1. transition state 3 of the MoO2(OH)-OMoO2OH + HF2⁻ reaction in water (Mo–O scission pathway, cluster model of MoO3), 4 further explicit waters, etchant at 1 mol/L, a path on which the metal first binds the new group; at this point: H transfer: ωB97M-V/SMD//B3LYP-D4 bond order (Wiberg) of the Mo–O linkage to the departing fragment 0.25, central Mo atomic charge (IAO) 1.96 e, IAO-derived partial atomic charge on the O being displaced -0.86 e